First-principles data

compound	space group	case	theory	mean relative phonon linewidth at 300 K (BTE, r2SCAN+U) [%]
NaMnF3	Pnma	temperature: 300	Boltzmann equation in r2SCAN+U	16.7